First-principles data

Crystal; Symmetry; System; Method; Remark; Result
bare TiO2 anatase (101) surface; -; "F atom (bonded to Mo, and to Ti of the surface; one of 2 alike) of intact adsorbed MoF6, 0.86 nm⁻² coverage"; r²SCAN ΔSCF on r²SCAN+rVV10 geometries; "its lab check passed, but had no case like this; at best metastable, as a reacted form is lower"; core-level F 1s binding energy (from the vacuum level of the adsorbate-free surface, calibrated to one measured line) 690.65 eV
orthorhombic Hf0.5Zr0.5O2(100) on amorphous SiO2; -; "Hf atom (bonded to 1 N at 2.00 Å and 5 O at 2.00 to 2.31 Å; bonded to the added N; 0.6 Å into the orthorhombic Hf0.5Zr0.5O2 from the interface) at an O vacancy with added N (charge -1; 0.8 Å into the orthorhombic Hf0.5Zr0.5O2 from the interface) in a stack"; hybrid DFT (HSE06); "one small model of the interface; the alloy is an ordered stand-in"; intrinsic-atomic-orbital (IAO) charge of Hf (ground state) 1.50 e
gallium zinc oxide (amorphous, 1 Ga per 1 Zn); -; "O atom (neighbours Ga at 1.85 Å (which has 4 O), Ga at 1.86 Å (5 O), Zn at 2.00 Å (4 O); 1.65 Å from the defect) at an O vacancy (charge +2; the missing O was bonded to 2 Ga and 1 Zn; nearest metals Zn at 1.8 Å, Ga at 2.0 Å, Ga at 2.4 Å, Ga at 3.0 Å and Zn at 3.2 Å), convolved with a 1 eV broadening function, energies calibrated on the observed peak of ZnO"; r²SCAN with a full core hole; "not checked against measurements; a learned potential made the glass"; "peak cross-section of the O K-edge absorption (1st of 2 peaks) 1.32 Mb; peak cross-section of the O K-edge absorption (2nd of 2 peaks) 0.54 Mb"
In substituting for Ni in amorphous Ni50Zr50; -; averaged over sites; PBEsol on r²SCAN geometries; "not checked against measurements; a learned potential made the glass; only 1 site gave a value; sites were chosen for an easy hop of the host's atom"; "binding energy to a neighbouring Ni vacancy (positive if they attract) 0.18 eV; barrier to hop into a neighbouring Ni vacancy 0.35 eV"
α-cristobalite SiO2(101) with a single-silanol density of 4.9 nm⁻²; -; "band of the symmetric Si-Cl stretch of Cl bonded to Si (one mode per cell) at the reacting site after the step O-SiMe3* + Si2Cl6 → O-Si(SiCl3)Cl2* + SiMe3Cl (earlier: SiMe3(NMe2) binds at O-H and loses NMe2 as HNMe2; SiCl3 = trichlorosilyl), cell covering 1.6 square nanometres"; rev-vdW-DF2; "such values missed their lab check in r2SCAN+rVV10; the product may have lower forms; less sure, as it couples to atoms that were held"; harmonic wavenumber 454 cm-1
4H-SiC; P63mc; Si on C's site next to a vacancy of C, on the quasi-cubic site of C and the quasi-cubic site of C, net spin 0 μB at charge +2 and 1 μB at charge +1; DFT (r2SCAN); such values missed their lab check; "relaxation energy (charge +2, from the geometry of charge +1) 0.46 eV; Huang Rhys factor (charge +2, from the geometry of charge +1) 12; effective phonon energy (charge +2, along the +2/+1 configuration coordinate) 34 meV; relaxation energy (charge +1, from the geometry of charge +2) 0.49 eV; Huang Rhys factor (charge +1, from the geometry of charge +2) 12; effective phonon energy (charge +1, along the +2/+1 configuration coordinate) 35 meV"
step Al(N,N'-dimethylacetamidinate)(CH3)2* → Al(CH3)2* + N,N'-dimethylacetamidinate* on Al-terminated NiAl(100); -; Me-amd: N,N'-dimethylacetamidinate; harmonic transition-state theory on r²SCAN+rVV10//rev-vdW-DF2; "the same calculation in rev-vdW-DF2 missed its lab check on barriers; the barrier may be far too high, as the path may not begin at the reactant's lowest pose"; "log10 of the forward rate constant in s⁻¹ (200 °C) 4.4; log10 of the forward rate constant in s⁻¹ (300 °C) 6.2; log10 of the forward rate constant in s⁻¹ (400 °C) 7.4; log10 of the backward rate constant in s⁻¹ (300 °C, per site at unit coverages) 6.3; log10 of the reaction probability per collision from the gas (300 °C) 0.0"
bare, unpassivated (-111) surface of the monoclinic polymorph of ZrO2; -; "surface O atom (bonded to 2 Zr, and to Ti of the adsorbate; level with the adsorbate-free surface's top heavy atom; one of 2 alike) beside the adsorbed product of the step TiCl3* → TiCl2* + Cl* (earlier: TiCl4 dissociates at its bond to Cl), 0.75 nm⁻² coverage"; r²SCAN ΔSCF on r²SCAN+rVV10 geometries; "its lab check passed, but had no case like this; the product may have lower forms"; "core-level O 1s binding energy (from the vacuum level of the adsorbate-free surface, calibrated to one measured line) 535.87 eV; core-level O 1s binding-energy shift (relative to the substrate's own line) 0.72 eV; initial-state part of the O 1s shift (relative to the substrate's own line) 0.75 eV; final-state (screening) part of the O 1s shift (relative to the substrate's own line) -0.03 eV"
the gas-phase dissociation Pd(OH)(hfac)⁺ → Pd(OH)⁺ + hfac; -; hfac: hexafluoroacetylacetonato; ωB97M-V//ωB97X-D3(BJ); not checked against measurements; dissociation energy at 0 K 2.48 eV
Al(C2H5)I adsorbed on the Al/Cu-terminated (101) surface of θ-CuAl2; -; -; rev-vdW-DF2; -; Al-I bond length within the adsorbate 2.67 Å
conversion of H2O + Ti(OH)3(OTiF2(OH)) to TiF2(OH)2 + Ti(OH)4 in water; -; purely implicit solvation in pure water, undissociated molecules at 1 M; DLPNO-CCSD(T)/CBS//B3LYP-D4 plus ωB97M-V/SMD solvation; checked against only a few measurements; Gibbs energy of reaction at 25 °C 20.6 kJ/mol
amorphous multicomponent oxide with In, Ga and Zn cations in a mole ratio of 1:2:1; -; "O atom (bonded to 1 In and 2 Ga; 3.18 Å from the defect) at an O vacancy holding two H (charge 0; as two H on metals; the missing O was bonded to 1 In, 1 Ga and 1 Zn; nearest metals Zn at 1.8 Å, Ga at 2.1 Å, In at 2.6 Å, Ga at 3.1 Å and Ga at 3.2 Å)"; HSE06 on r²SCAN geometries; "such values missed their lab check; a learned potential made the glass"; quadrupole coupling C_Q of ¹⁷O 5.39 MHz
strontium-doped ZrO2 in the polar Pca2_1 phase, Sr on 6.25% of cation sites with compensating V_O on 3.12% of O sites; -; (111) film, equibiaxial strain 0%, one SQS realization (Zr30Sr2O62), lowest unconstrained path found for polarization switching in 32 f.u.; DFT (r2SCAN); not checked against measurements; switching barrier 28.6 meV per formula unit
Cu diffusion along the Σ7 (0001) twist grain boundary in hcp Ru; -; -; DFT (r2SCAN); this method missed its lab check; segregation energy from its most stable site in bulk Ru (negative if bound) -0.58 eV
formation of CH* and C* from CHC* on the Si/Ti termination of C54-TiSi2(131) (cell axes ordered a < b < c); -; -; harmonic transition-state theory on rev-vdW-DF2; "this method missed its lab check on barriers; the surface itself rearranges"; log10 of the backward rate constant in s⁻¹ (300 °C, per site at unit coverages) 1.9
diffusive transport of chlorine in the bulk of rhodium; -; -; RPBE+D4; the same calculation in r2SCAN missed its lab check; activation energy including any defect formation 3.85 eV
molybdenum; Im-3m; Mo-site Ge at an edge dislocation with b ∥ ⟨100⟩, b = ⟨100⟩, line direction ⟨011⟩, slip plane (011), defect spacing of 8.9 Å along the line; r²SCAN on PBEsol geometries; this method missed its lab check in other metals; binding energy to the dislocation (positive if they attract) 1.62 eV
lone Sb ad-atom on Ta(100); -; -; RPBE; the same calculation in r2SCAN+rVV10 missed its lab check on barriers; hopping diffusion barrier in the easiest direction 1.756 eV
amorphous Ga2O3; -; "O atom (bonded to 3 Ga; 3.24 Å from the defect) at an O vacancy holding two H (charge 0; as two H on metals; the missing O was bonded to 3 Ga; nearest metals Ga at 1.7 Å, Ga at 2.1 Å, Ga at 2.9 Å, Ga at 3.2 Å and Ga at 3.5 Å)"; LAK on r²SCAN geometries; "such values missed their lab check; a learned potential made the glass"; quadrupole coupling C_Q of ¹⁷O 5.23 MHz
tetragonal P4mm KNbO3(001) slab between two Ru-terminated RuAl(001) contacts held at the same potential; -; film of 16 cation layers, bottom termination NbO2, top termination KO, CsCl-structure RuAl electrodes matched to the film lattice, ideal abrupt interfaces, single-domain, P directed away from the bottom interface; HSE06 band edges on the r²SCAN+rVV10 line-up; "this method missed its lab check; the electrode is strained by up to 5.8%; sensitive to the k-mesh; carriers spilled into the film in r2SCAN+rVV10, so barriers and fields reflect a pinned band edge, not the interface"; "electron barrier (interface that the polarization points away from) 0.72 eV; electron barrier (interface that the polarization points toward) -0.05 eV; hole barrier (interface that the polarization points away from) 2.19 eV; hole barrier (interface that the polarization points toward) 2.96 eV"
vanadium disilicide; P6_222; unsupported Ø 0.97 nm nanowire with [2-1-10] axial orientation, made, V9Si18 per period, 27 atoms in total; DFT (r2SCAN); -; "share of the bulk's bonds lost in the ideal cut (bonds of up to 2.99 Å) 24 %; share of undercoordinated atoms in the ideal cut 74 %"
gas-phase proton-transfer reaction Ni(NH2)Cl + NH3 → Ni(NH2)2 + HCl; -; -; ωB97X-D3(BJ); -; "Ni-Cl distance (reacting bond in the first reactant) 2.11 Å; Ni-Cl Mayer bond order (reacting bond in the first reactant) 0.98; Hirshfeld charge on the Ni in the first reactant 0.42 e; H-N distance (reacting bond in the second reactant) 1.01 Å; H-N Mayer bond order (reacting bond in the second reactant) 1.00"
amorphous multicomponent oxide with In, Ga and Zn cations in a mole ratio of 3:2:1; -; O atom (bonded to 1 In, 1 Ga and 1 Zn at 1.79 to 2.06 Å), quenched sample no. 6, free of defects; r²SCAN with semicore states; "such values missed their lab check; a learned potential made the glass; the sign means little, as η is near 1"; quadrupole coupling C_Q of ¹⁷O -3.49 MHz
diniobium nitride; P-31m; Ga solute, element-rich limits at μi = μi(pure element) or where a vacancy formation energy reaches zero, other compounds neglected; RPBE on r²SCAN geometries; the same calculation in r2SCAN missed its lab check; "equilibrium activation energy of diffusion by Nb vacancies, from its most stable site (Nb-rich) 5.27 eV; equilibrium activation energy of diffusion by Nb vacancies, from its most stable site (N-rich) 4.05 eV"